Calculated properties

Compound & Space group & Case & Theory & Remark & Result \\
\hline
amorphous In-Ga-Zn oxide (In:Ga:Zn = 1:4:1) & - & O atom (neighbours Ga at 1.91 Å (which has 5 O), Ga at 1.98 Å (6 O), In at 2.13 Å (5 O); 2.95 Å from the defect) at an O vacancy holding one H (charge -1; as H on metal; the missing O was bonded to 3 Ga; nearest metals Ga at 1.8 Å, Ga at 2.2 Å, Ga at 2.4 Å, Ga at 2.8 Å and Zn at 3.2 Å) & HSE06 on r2SCAN geometries & such values missed their lab check; a learned potential made the glass; it may ionize in a larger cell; metals trap two of the electrons, and in HSE06 such forms are almost never as stable as charge +1 & quadrupole coupling C_Q of ¹⁷O 4.76 MHz; field-gradient asymmetry η 0.30 \\
clean Ru(0001) & - & reaction C5HF6O2* + H2O → Hhfac + OH* at a full inhibitor layer of hexafluoroacetylacetone (enol) (bound by Hhfac → C5HO2F6* + ½ H2; 2.5 per nm²), 1.57 nm² supercell, gas pressure 10 Pa & transition-state theory on optB88-vdW//r2SCAN+rVV10 & r2SCAN+rVV10 missed its lab check on layers' densities and losses & log10 of the reverse rate constant in s⁻¹ (250 °C) 12.6; Arrhenius activation energy of desorption of the gaseous product (250 °C) 1.08 eV; log10 of the rate constant of desorption of the gaseous product in s⁻¹ (250 °C) 10.4; log10 of the reaction probability per collision (250 °C) -7.4 \\
Langmuir–Hinshelwood step Al(CH$_3$)(a) + H(a) → Al(a) + CH$_4$(a) on the (111) face of Ni & - & - & rev-vdW-DF2 & - & Al-C distance in the transition state (breaking bond) 2.15 Å; C-H distance in the transition state (forming bond) 1.50 Å; magnitude of the transition state's imaginary frequency (rigid slab) 1223 cm-1; net Bader charge on the adsorbate in the transition state 1.15 e; zero-point correction to the forward barrier -0.05 eV \\
CHC* → CH* + C* on Ni/Si-terminated NiSi(111) & - & - & harmonic transition-state theory on r2SCAN+rVV10//rev-vdW-DF2 & the same calculation in rev-vdW-DF2 missed its lab check on barriers; the surface itself rearranges; the saddle has no imaginary mode on a rigid slab; the barrier may be too low, as DFT didn't follow the whole path & log10 of the backward rate constant in s⁻¹ (300 °C, per site at unit coverages) -3.6 \\
atomic Cl adsorbate on the Si-terminated PtSi(011) slab (axis setting b < a < c) & - & - & detailed balance with unit sticking on rev-vdW-DF2 & this method missed its lab check on binding energies & log10 of the desorption rate constant in s⁻¹ (200 °C) -26.0; log10 of the desorption rate constant in s⁻¹ (300 °C) -19.0; log10 of the desorption rate constant in s⁻¹ (400 °C) -14.1 \\
zinc-blende boron phosphide & - & Al interstitial (Al$_\text{i}$) & r2SCAN with HSE06 band edges & a lower state may be missing; an unsure finite-size correction & zero phonon line (electron capture at charge +3) 1.20 eV; relaxation energy (electron capture at charge +3) 0.05 eV; emission width at 300 K (electron capture at charge +3) 0.12 eV \\
aqueous equilibrium [Cu(C6H5O7)(H2O)3]⁻ ⇌ [Cu(C6H5O7)(OH)(H2O)]²⁻ + H2O + H⁺ & - & ligand, in any protonation state: citrate & r2SCAN-D4/SMD//B3LYP-D4 with no outer waters and a literature proton hydration energy & the same calculation in ωB97M-V/SMD missed its lab check; the method's mean absolute error on like measurements is 4.0 log units & pKa at 25 °C 8.9 \\
MoSi$_2$ (C11b) (211) twin boundary with Si on Mo sites & - & antisite coverage of 1 atom per 0.85 nm² & r2SCAN & not checked against measurements & Rice-Wang change in the work of separation per antisite atom (negative if embrittling) (antisite atom at its most stable site on either fracture surface) -2.31 eV; change in the work of separation per area (antisite atom at its most stable site on either fracture surface) -0.43 J/m²; free-surface segregation energy from a substitutional site in bulk MoSi2 (negative if bound) (antisite atom at its most stable site on either fracture surface) -4.96 eV \\
AlH(CH$_3$)$_2$F(ads) → AlH(CH$_3$)$_2$(ads) + F(ads) on IrAl(110) with mixed Al/Ir termination & - & - & harmonic transition-state theory on RPBE//rev-vdW-DF2 & a bond is so stretched that an adsorbate may be little more than its pieces & log10 of the forward rate constant in s⁻¹ (200 °C) 4.2; log10 of the forward rate constant in s⁻¹ (300 °C) 5.9; log10 of the forward rate constant in s⁻¹ (400 °C) 7.1; log10 of the backward rate constant in s⁻¹ (300 °C, per site at unit coverages) 9.6 \\
gaseous RhCp(SMe2) & - & name: (cyclopentadienyl)(dimethyl sulfide)rhodium & B2GP-PLYP-D3(BJ)//ωB97X-D3(BJ) & not checked against measurements; lacks the spin-orbit correction & anion vertical detachment energy 1.32 eV \\
ordered Hf$_{0.5}$Zr$_{0.5}$O$_2$ & Pc & H interstitial next to Hf-site Sc (H$_\text{i}$–Sc$_\text{Hf}$), polar orthorhombic phase, Hf and Zr in alternate (001) planes, charge 0, C1 symmetry, local vibrational mode: the 2nd highest of 3, a bend or wag of H across its bond to O & r2SCAN & - & harmonic wavenumber 891 cm-1; harmonic wavenumber (¹⁸O in place of ¹⁶O at an O 0.97 Å from the defect's H) 889 cm-1 \\
indium gallium zinc oxide & R3m & Zn-site vanadium, modeled as ordered, q = +3 defects at 1E20/cm³, no phonon scattering by electrons or holes & r2SCAN + T-matrix and Boltzmann transport & this method missed its lab check on dopants that give free carriers; the real, disordered material conducts heat much less well & mean phonon-defect scattering rate from the mass change alone (0.5 THz) 0.00025 ns⁻¹; mean phonon-defect scattering rate from the mass change alone (1 THz) 0.0042 ns⁻¹; mean phonon-defect scattering rate from the mass change alone (1.5 THz) 0.023 ns⁻¹; mean phonon-defect scattering rate from the mass change alone (2 THz) 0.096 ns⁻¹; mean phonon-defect scattering rate from the mass change alone (3 THz) 1.4 ns⁻¹; mean phonon-defect scattering rate from the mass change alone (4 THz) 4.4 ns⁻¹ \\
Ir(PF$_3$)$_2$* → Ir(PF$_3$)* + PF$_3$* on Si-terminated IrSi(011) (lattice parameters b < a < c) & - & - & harmonic transition-state theory on r2SCAN+rVV10//rev-vdW-DF2 & the same calculation in rev-vdW-DF2 missed its lab check on barriers & log10 of the forward rate constant in s⁻¹ (200 °C) -2.4; log10 of the forward rate constant in s⁻¹ (300 °C) 0.2; log10 of the forward rate constant in s⁻¹ (400 °C) 2.1; log10 of the backward rate constant in s⁻¹ (300 °C, per site at unit coverages) 5.7 \\
Gd–Ga co-doped polar o-phase Hf$_{0.5}$Zr$_{0.5}$O$_2$ (Pca2_1) with Gd on 3.12% and Ga on 3.12% of cation sites, compensated by vacancies on 1.56% of O sites & - & unstressed, one Hf$_{15}$Zr$_{15}$GdGaO$_{63}$ SQS, uniform polarization inversion, polar → tetragonal → reversed polar & r2SCAN+rVV10 & this method missed its lab check; real films switch at far lower fields & intrinsic coercive field from the path's steepest slope (forward) 8.8 MV/cm; intrinsic coercive field from the path's steepest slope (backward) 5.8 MV/cm \\
a free-standing (10-10) film of 7 cation layers cut from α (corundum, R-3c) Ga2O3 & - & indexed on a 5.0 × 5.0 × 13.4 Å cell, bare & r2SCAN+rVV10 & the same calculation in HSE06 missed its lab check; the k-mesh can miss a band edge & ionisation energy (from the bulk band edge, mean of both faces) 7.95 eV \\
[AgCl(OH)]⁻(aq) & - & linear structure, 2S + 1 = 1 & ωB97M-V/SMD//B3LYP-D4 with 12 explicit outer waters & - & total intrinsic atomic orbital charge on the outer waters -0.35 e \\
clean InN (10-10) & - & reaction Zn (adatom) + In (top layer) → Zn (top layer) + In (adatom) (an adatom's exchange into the top layer), 1.61 nm² surface cell & HSE06-D3(BJ)//r2SCAN+rVV10 & not checked against measurements & reaction energy -0.65 eV \\
one sodium atom on an unsupported 1T-phase ZrS$_2$ monolayer with one sulfur vacancy on the upper side & - & - & r2SCAN+rVV10 & this method missed its lab check & energy relative to the free atom (at the transition state for passing through) 0.76 eV; energy relative to bulk Na (at the transition state for passing through) 1.90 eV; energy relative to an adatom on the pristine sheet (at the transition state for passing through) 3.38 eV \\
PtAl & P2$_1$3 & free-standing 0.34 nm thick (110) film, 6 atomic layers thick, Al termination on both sides, each cut 0.65 Å above the adjacent Al/Pt plane, at 300 K, current ∥ [001], atomic-sphere projection & r2SCAN & - & share of the ballistic conductance (layer 1 from the top, Al) 5.6 %; share of the ballistic conductance (layer 2 from the top, Al/Pt) 23.4 %; share of the ballistic conductance (layer 3 from the top, Pt) 18.6 %; share of the ballistic conductance (layer 4 from the top, Pt) 18.5 %; share of the ballistic conductance (layer 5 from the top, Al/Pt) 28.5 %; share of the ballistic conductance (layer 6 from the top, Al) 5.4 % \\
gaseous PdF4 & - & name: palladium tetrafluoride & PBE0-D3(BJ)//ωB97X-D3(BJ) & not checked against measurements; the double hybrid and the other functionals disagree & vertical ionization energy 13.07 eV \\
intermediate in the aqueous cleavage of the Si-O bond of Si(OH)3-OSO2OH (a cluster model of SiO2 in sulfuric acid) by water (helped by H3PO4) & - & 3 further explicit waters, etchant at 1 mol/L, associative path; at this point: adduct & B3LYP-D4/C-PCM & - & Si-O distance (bond to the leaving group) 1.816 Å \\
amorphous HfO2 with 6.7 OH per nm² & - & reaction O-H* + MoCl5 → O-MoCl4* + HCl at a full inhibitor layer of acetic acid (bound by AcOH + OH* → C2H3O2* + H2O; 6.7 per nm²), less one molecule per cell,, 1.19 nm² cell, gas at 10 Pa & transition-state theory on rev-vdW-DF2//r2SCAN+rVV10 & not checked against measurements; a surface atom is drawn up, over an unknown barrier; from a constrained structure, not a true saddle; one patch of a glass that a learned potential made; other bonds change too; with estimated vibrations & log10 of the net rate per site in s⁻¹, ignoring competing reactions (250 °C) -19.0; log10 of the net rate per site in s⁻¹, ignoring competing reactions (400 °C) -15.2; log10 of the net rate per site in s⁻¹, ignoring competing reactions (550 °C) -12.8 \\
gas-phase dissociative ionization e⁻ + SiH3(SMe) → SiH3 + SMe⁺ + 2 e⁻ & - & - & PBE0-D3(BJ)//ωB97X-D3(BJ) & not checked against measurements & thermochemical threshold energy at 0 K 12.58 eV \\
the gas-phase dissociation ZnH(NEt2) → ZnH + NEt2 & - & - & r2SCAN-D4//ωB97X-D3(BJ) & not checked against measurements & bond dissociation energy at 0 K 2.87 eV \\